Calculated properties

Task: estimate the MACE-MPA-0 (machine-learned potential) result for hexagonal ScZnIn [No. 186].
Answer: formation enthalpy -0.38 eV/atom